Task: estimate the DFT-PBEsol result for cubic GaNY3 [Pm-3m, #221].
Answer: net magnetic moment μ 0.0 Bohr magnetons per atom